Compound & Symmetry & Case & Functional & Remark & Result \\
\hline
luzonite-type Ga$_{0.75}$Al$_{0.25}$As & - & Mo$_{Al}$, an ordered alloy & r²SCAN & this charge state isn't settled & net atomic charge of Mo from Bader analysis, defect charge state 0 0.83 e \\
ordered Ga$_{0.25}$Al$_{0.75}$P & P$\bar{4}$3m & Mo$_{Ga}$, an ordered alloy & r²SCAN & - & net atomic charge of Mo from Bader analysis, defect charge state +1 1.10 e; net atomic charge of Mo from Bader analysis, defect charge state -1 0.79 e \\
Ge4Se3S & P-1 & interstitial Mo, an ordered alloy & r²SCAN+rVV10 & - & net atomic charge of Mo from Bader analysis, defect charge state +3 1.11 e; net atomic charge of Mo from Bader analysis, defect charge state -2 0.71 e \\